DFT results

Ca1 Ga1 Pd4 Sc2 in R-3m | DFT-r2SCAN | mean net atomic charge of Ca from Bader analysis: 1.34 e | mean net atomic charge of Sc from Bader analysis: 1.60 e | mean net atomic charge of Pd from Bader analysis: -1.20 e | mean net atomic charge of Ga from Bader analysis: 0.25 e